[r2SCAN+rVV10] bare TiN(100), surface Ti atom (bonded to 5 N, and to S of the adsorbate; 0.1 Å below the adsorbate-free surface's top heavy atom) beside intact adsorbed SO2, coverage 0.86 per nm²: shortest bond length Ti-N = 2.07 Å, longest bond length Ti-N = 2.17 Å, bond length Ti-S (to the adsorbate) = 2.59 Å